## Pd<sub>2</sub>Si (space group P-62m, no. 189), chlorine trapped by the palladium vacancy, lowest of the distinct Pd sites, coordination of Cl: 6 Pd + 5 Si, host Si atoms moved off lattice positions
PBEsol on rescaled r²SCAN geometries results
remark: not checked against measurements
interstitial Cl–vacancy binding energy without zero-point correction (positive = attractive): 1.50 eV
vacancy trap binding energy for the chlorine interstitial (attraction positive, r2SCAN ZPVE included): 1.50 eV

## NbN (space group P-6m2, no. 187), chlorine trapped by the nitrogen vacancy, Cl coordinated by 6 Nb and 8 N
DFT (r2SCAN) results
remark: not checked against measurements; the small cell strains the interstitial, raising its energy
interstitial Cl–vacancy binding energy without zero-point correction (positive = attractive): 8.29 eV
vacancy trapping energy of interstitial chlorine with zero-point correction (positive when trapping is favorable): 8.29 eV

## NbC (space group Fm-3m, no. 225), chlorine trapped by the carbon vacancy, Cl coordinated by 6 Nb and 12 C
DFT (r2SCAN) results
remark: not checked against measurements; the small cell strains the interstitial, raising its energy
interstitial Cl–vacancy binding energy without zero-point correction (positive = attractive): 4.94 eV
vacancy trapping energy of interstitial chlorine with zero-point correction (positive when trapping is favorable): 4.94 eV

## RuTi (space group Pm-3m, no. 221), chlorine trapped by the titanium vacancy, Cl coordinated by 8 Ru and 5 Ti
PBEsol on rescaled r²SCAN geometries results
remark: not checked against measurements
interstitial Cl–vacancy binding energy without zero-point correction (positive = attractive): 4.16 eV
vacancy trap binding energy for the chlorine interstitial (attraction positive, r2SCAN ZPVE included): 4.20 eV

## MoSi<sub>2</sub> (space group I4/mmm, no. 139), chlorine trapped by the silicon vacancy, Cl coordinated by 5 Mo and 9 Si
RPBE on rescaled r²SCAN geometries results
remark: not checked against measurements
interstitial Cl–vacancy binding energy without zero-point correction (positive = attractive): 6.35 eV
vacancy trap binding energy for the chlorine interstitial (attraction positive, r2SCAN ZPVE included): 6.38 eV

## TiB<sub>2</sub> (space group P6/mmm, no. 191), chlorine trapped by the boron vacancy, Cl coordinated by 3 B and 6 Ti
RPBE on rescaled r²SCAN geometries results
remark: not checked against measurements
interstitial Cl–vacancy binding energy without zero-point correction (positive = attractive): 6.04 eV
vacancy trap binding energy for the chlorine interstitial (attraction positive, r2SCAN ZPVE included): 6.08 eV

## CoSi (space group P213), Cl trapped at a vacancy of Co, Cl next to 5 Si and 2 Co
PBEsol on rescaled r²SCAN geometries results
remark: not checked against measurements; the small cell strains the interstitial, raising its energy
interstitial Cl–vacancy binding energy without zero-point correction (positive = attractive): 3.78 eV
vacancy trap binding energy for the chlorine interstitial (attraction positive, r2SCAN ZPVE included): 3.81 eV